- WMoS4, sheet, +1% uniaxial strain in its plane, at right angles to a shortest lattice vector: DFT (PBEsol) lattice constant a 3.137 Å, lattice constant b 5.500 Å, mean distance to the nearest neighbour 2.395 Å, height between the outermost atoms 3.117 Å, shortest distance from Mo to its first shell of neighbours 2.393 Å, longest distance from Mo to its first shell of neighbours 2.407 Å
- LaY in P6̄m2, at 4 GPa: DFT (LDA) lattice constant a 3.437 Å, lattice constant c 5.600 Å, density 6.604 g/cm³, mean distance to the nearest neighbour 3.432 Å, shortest distance from Y to another atom 3.432 Å